{"formula": "CaAg2Ge2", "sg": "I4/mmm", "case": "+1% uniaxial strain along [110]", "xc": "OFR2", "density of states within about 0.2 eV of the Fermi level [states/eV per atom]": 0.290, "energy relative to the unstrained cell [meV/atom]": 0.332, "uniaxial stress, positive in tension [GPa]": 0.579}
{"formula": "Cu2AuNi", "sg": "R3m, rhombohedral", "xc": "r2SCAN", "density of states within about 0.2 eV of the Fermi level [states/eV per atom]": 0.541, "mean Fermi velocity [10⁵ m/s]": 5.547, "spin polarisation near the Fermi level [%]": -41.59, "largest spin moment on one atom [μB]": 0.580}
{"formula": "Hf3TaC4", "sg": "I4/mmm", "xc": "HSE06", "density of states within about 0.2 eV of the Fermi level [states/eV per atom]": 0.151}
{"formula": "ordered LuNiGe0.5Si0.5", "sg": "P-6m2, hexagonal", "case": "at the lattice parameters of La2Ni2GeSi", "xc": "HSE06", "density of states within about 0.2 eV of the Fermi level [states/eV per atom]": 0.568}
{"formula": "face-centered cubic palladium", "case": "[111] axis strained uniaxially by -1.6%", "xc": "optB88-vdW", "density of states within about 0.2 eV of the Fermi level [states/eV per atom]": 2.269, "mean Fermi velocity [10⁵ m/s]": 2.824, "Drude plasma energy (mean over directions) [eV]": 7.148, "Drude plasma energy (in the basal plane) [eV]": 6.995, "Drude plasma energy (along c) [eV]": 7.445, "resistivity times mean free path, ρλ (mean over directions) [10⁻¹⁶ Ω m²]": 4.272, "measured": "unstrained Pd (Fm-3m): plasma energy 5.67 eV (from infrared Drude fit, optical), plasma energy 5.5 eV"}
{"formula": "tellurium", "sg": "Pm-3m, cubic", "xc": "PBEsol", "density of states within about 0.2 eV of the Fermi level [states/eV per atom]": 0.553, "mean Fermi velocity [10⁵ m/s]": 16.02, "Drude plasma energy (mean over directions) [eV]": 11.00, "resistivity times mean free path, ρλ (mean over directions) [10⁻¹⁶ Ω m²]": 6.512}
{"formula": "La2PdCuGe2", "sg": "P-6m2", "case": "+1.6% uniaxial strain along [1-100]", "xc": "r2SCAN+SOC", "density of states within about 0.2 eV of the Fermi level [states/eV per atom]": 0.536, "energy relative to the unstrained cell [meV/atom]": 2.032, "uniaxial stress, positive in tension [GPa]": 1.730}
{"formula": "Y2Ir2In", "sg": "Immm", "case": "+3% biaxial strain in the (100) plane", "xc": "SCAN", "density of states within about 0.2 eV of the Fermi level [states/eV per atom]": 0.646}
{"formula": "AuZrCl6", "sg": "P-1, triclinic", "case": "-2% (010) biaxial strain", "xc": "HSE06+D3(BJ)", "density of states within about 0.2 eV of the Fermi level [states/eV per atom]": 0.516, "energy relative to the unstrained cell [meV/atom]": 4.890, "mean in-plane stress, positive in tension [GPa]": -1.625}
{"formula": "IrMo3Zr2", "sg": "R-3m, rhombohedral", "xc": "r2SCAN+SOC", "density of states within about 0.2 eV of the Fermi level [states/eV per atom]": 0.704}
{"formula": "chromium diarsenide", "sg": "C2/m, monoclinic", "case": "[001] axis strained uniaxially by +1.5%", "xc": "OFR2", "density of states within about 0.2 eV of the Fermi level [states/eV per atom]": 0.390, "energy relative to the unstrained cell [meV/atom]": 2.057, "uniaxial stress, positive in tension [GPa]": 3.256}
{"formula": "Ni2AuAg", "sg": "Fm-3m", "xc": "r2SCAN", "density of states within about 0.2 eV of the Fermi level [states/eV per atom]": 1.064, "mean Fermi velocity [10⁵ m/s]": 2.421, "spin polarisation near the Fermi level [%]": -70.72, "largest spin moment on one atom [μB]": 0.380}
{"formula": "RuTa3", "sg": "Pm-3n, cubic", "xc": "HSEsol+SOC", "density of states within about 0.2 eV of the Fermi level [states/eV per atom]": 0.478}
{"formula": "Sn4CuPd2", "sg": "R-3m, rhombohedral", "case": "at p = 4 GPa", "xc": "HSE06", "density of states within about 0.2 eV of the Fermi level [states/eV per atom]": 0.278}
{"formula": "AlB4As5", "sg": "R3m, rhombohedral", "xc": "PBEsol+D4", "density of states within about 0.2 eV of the Fermi level [states/eV per atom]": 0.114}
{"formula": "MgZnPt2Sr", "sg": "I-4m2, tetragonal", "xc": "PBEsol+SOC", "density of states within about 0.2 eV of the Fermi level [states/eV per atom]": 0.374}
{"formula": "molybdenum mononitride", "sg": "P63/mmc, hexagonal", "case": "-2.4% (11-20) biaxial strain", "xc": "MS-PBEl", "density of states within about 0.2 eV of the Fermi level [states/eV per atom]": 0.357, "energy relative to the unstrained cell [meV/atom]": 29.71, "mean in-plane stress, positive in tension [GPa]": -19.62}
{"formula": "SnNbS2Se2", "sg": "P-3m1, trigonal", "case": "-2.4% (0001) biaxial strain", "xc": "SG4", "density of states within about 0.2 eV of the Fermi level [states/eV per atom]": 0.346}
{"formula": "ZnRh2Ba2", "sg": "Immm, orthorhombic", "xc": "PBEsol", "density of states within about 0.2 eV of the Fermi level [states/eV per atom]": 0.367, "shear modulus (Hill average) [GPa]": 18.42, "Young's modulus (Hill average) [GPa]": 49.89, "Drude plasma energy (mean over directions) [eV]": 3.468, "resistivity times mean free path, ρλ (mean over directions) [10⁻¹⁶ Ω m²]": 23.58, "Poisson's ratio (Hill average)": 0.354}
{"formula": "Al2In3N2As3", "sg": "R3m, rhombohedral", "xc": "HSE06", "density of states within about 0.2 eV of the Fermi level [states/eV per atom]": 0.058}
{"formula": "ScGeO", "sg": "P4/nmm", "xc": "HSE06", "remark": "doubtful", "density of states within about 0.2 eV of the Fermi level [states/eV per atom]": 0.367}
{"formula": "YSbSe", "sg": "I4/mmm, tetragonal", "xc": "r2SCAN-L", "density of states within about 0.2 eV of the Fermi level [states/eV per atom]": 0.063}
{"formula": "CuNiTi", "sg": "Cmcm, orthorhombic", "xc": "AM05", "density of states within about 0.2 eV of the Fermi level [states/eV per atom]": 0.938}
{"formula": "AlMg", "sg": "P4/mmm, tetragonal", "xc": "BEEF-vdW", "density of states within about 0.2 eV of the Fermi level [states/eV per atom]": 0.400, "mean Fermi velocity [10⁵ m/s]": 11.74}
{"formula": "TiCu3", "sg": "Pmmn", "case": "-0.5% uniaxial strain along [100]", "xc": "LDA", "density of states within about 0.2 eV of the Fermi level [states/eV per atom]": 0.666}
{"formula": "PtRhHfSi", "sg": "I-4m2, tetragonal", "xc": "LDA (VWN)", "density of states within about 0.2 eV of the Fermi level [states/eV per atom]": 0.602, "mean Fermi velocity [10⁵ m/s]": 3.585}
{"formula": "W2V", "sg": "C2/m, monoclinic", "xc": "PBEsol", "density of states within about 0.2 eV of the Fermi level [states/eV per atom]": 0.506}
{"formula": "Zn2AgZr3", "sg": "P4/mmm, tetragonal", "case": "+1.6% equibiaxial strain in (001), other strain components zero", "xc": "rev-vdW-DF2", "density of states within about 0.2 eV of the Fermi level [states/eV per atom]": 0.708}
{"formula": "β-magnesium silver antimonide", "xc": "optB88-vdW", "density of states within about 0.2 eV of the Fermi level [states/eV per atom]": 0.147}
{"formula": "iron chromium sulfide", "sg": "C2/m, monoclinic", "xc": "LDA", "density of states within about 0.2 eV of the Fermi level [states/eV per atom]": 0.628}
{"formula": "IrLaSi3", "sg": "I4mm, tetragonal", "xc": "r2SCAN", "density of states within about 0.2 eV of the Fermi level [states/eV per atom]": 0.304}
{"formula": "Ni2LaZnAs2", "sg": "P-3m1, trigonal", "case": "at the lattice parameters of MgLaNi2As2", "xc": "HISS", "density of states within about 0.2 eV of the Fermi level [states/eV per atom]": 0.409}